Calculated properties

Crystal; System; Method; Remark; Result
diamond-cubic germanium; H interstitial defect, defect charge of -1; HSE06; from a small supercell, whose images affect the defect strongly; "distance from H to Ge (the nearest Ge) 1.68 Å; stretching force constant between H and Ge (the nearest Ge) 4.8 eV/Å²; distance from H to Ge (the 2nd to 4th nearest Ge) 2.56 Å; stretching force constant between H and Ge (the 2nd to 4th nearest Ge) -0.4 eV/Å²; distance from H to Ge (the 5th to 7th nearest Ge) 2.80 Å; stretching force constant between H and Ge (the 5th to 7th nearest Ge) 0.8 eV/Å²"
α-cristobalite SiO2(101) surface with 4.9 single silanol groups per nm²; "surface O atom (bonded to Si, and to Si of the adsorbate; 0.4 Å below the adsorbate-free surface's top heavy atom) beside the adsorbed product of the step O-SiPh(OMe)2* + H2O → O-SiPh(OH)(OMe)* + MeOH (earlier: SiPh(OMe)3 binds at O-H and loses OMe as MeOH), surface concentration Γ = 0.61 nm⁻²"; r2SCAN+rVV10; the product may have lower forms; "bond length O-Si 1.61 Å; bond length O-Si (to the adsorbate) 1.62 Å"
gaseous Mo(EtCp)(CO)2(NO)⁺; doublet, cation of: dicarbonyl(ethylcyclopentadienyl)(nitrosyl)molybdenum; ωB97X-D3(BJ); -; "shortest Mo-C distance (center to ligand) 2.110 Å; longest Mo-C distance (center to ligand) 2.347 Å; Mo-N distance 1.804 Å; C-Mo-C angle 97 degrees; smallest C-Mo-EtCp angle 121 degrees; largest C-Mo-EtCp angle 122 degrees"
c-silicon; substitutional Ag, charge -2, spin 1/2, about C1 symmetry, nucleus: Si with 4 Si at 2.36 to 2.37 Å, 3.85 Å from the atom with the most spin; PBEsol on HSE06 geometries; the isotropic part lacks core polarization; "isotropic ²⁹Si hyperfine coupling a -31.1 MHz; axial ²⁹Si hyperfine coupling b (A∥ = a + 2b) -3.06 MHz"
sinoite (disilicon dinitride oxide); N-on-O antisite complexed with a H interstitial defect, defect charge 0, Cs point symmetry; HSE06 at r2SCAN's lattice; -; bond length N-H (at the defect) 1.012 Å
gas-phase reaction SiHMe(OEt)2 + H2O → SiMe(OH)(OEt)2 + H2; -; PBE0-D3(BJ); -; "reaction enthalpy at 298 K -100.7 kJ/mol; reaction entropy at 298 K and 1 bar -24 J/(mol K)"
the aqueous reaction H2O2 + GeHF(SiH3)2 → H2O + GeHF(SiH3)(OSiH3); undissociated molecules at 1 mol/L in pure water, no explicit solvent; LC-ωPBE-D3(BJ)/SMD//B3LYP-D4; checked against only a few measurements; Gibbs energy of reaction at 25 °C -437.9 kJ/mol
isolated neutral Co–Ni atom pair; energies in the center-of-mass system, collision at zero impact parameter, lowest state found; scalar-relativistic CCSD(T); "not checked against measurements; less sure, as one determinant describes the pair poorly"; "distance of closest approach (at 1 eV) 1.671 Å; distance of closest approach (at 3 eV) 1.555 Å; distance of closest approach (at 10 eV) 1.366 Å; distance of closest approach (at 100 eV) 0.934 Å"
polar orthorhombic (Pca21) HfO2 with Ca on 6.25% of the cation sites and compensating vacancies on 3.12% of the O sites; stress-free, one quasi-random Hf30Ca2O62 cell, uniform polarization reversal with the polar and spacer layers swapping roles; r2SCAN+rVV10; -; "mean travel of the anions relative to the cations 0.516 Å; effective charge of an anion over its travel -1.96 e"
gaseous TaEt⁺; quartet, rearranged, cation of: ethyltantalum; B2GP-PLYP-D3(BJ)//ωB97X-D3(BJ); the doublet is spin-contaminated, so the true gap may differ much; electronic energy of the doublet relative to the quartet 0.28 eV
Hf(OiPr)4 adsorbed on hydroxylated α-Al2O3(0001), with 15.3 bridging OH per nm²; undissociated, 0.73 molecules/nm²; r2SCAN+rVV10; -; "net Bader charge on the adsorbate 0.01 e; vacuum level shift on adsorption -0.16 eV"
In_Sc in Al3Sc(111) (Al/Sc-terminated, site depth 2.6 Å); off-site relaxation of In; rev-vdW-DF2; this method missed its lab check on pure metals; "substitution energy (In taken from gaseous InH3 minus 3/2 H2, Sc returned to solid Sc) 0.56 eV; segregation energy (from the like site 4.9 Å deep, negative if this site is favored) -0.79 eV"